At the r²SCAN level, Hf$_{6}$IrSn in No. 148 shows a calculated band gap including spin-orbit coupling of 0.00 eV.